r²SCAN+rVV10 run on CuZnO2 [P3m1], at 12 GPa (remark: doubtful: it includes the strain energy of another functional's geometry) finished: H − H(Cm) = -11.80 meV/atom